Simulation summary

According to a mean-field microkinetic model on rev-vdW-DF2 (worse than guessing on published processes), thermal-mode ALD of TiN, step 1 TiCl$_4$, step 2 H$_2$, step 3 NH$_3$, on the TiN(100) growth surface with both N and Ti in the terminating layer (doses: 10 Pa for 2 s then 100 Pa for 10 s then 100 Pa for 10 s, with 5 s purges) (remark: this model missed its lab check; the model lacks some of a nitride's states, so a lack of growth may be false; whether it grows is reversed if a metal atom can join or leave the film with one halogen; no growth of TiN; that may be false, as this functional puts deposition too far uphill) has a net growth per cycle of nitrogen at a deposition temperature of 400 °C of 0.00 atoms/nm² and a net growth per cycle of titanium at a deposition temperature of 400 °C of 0.00 atoms/nm².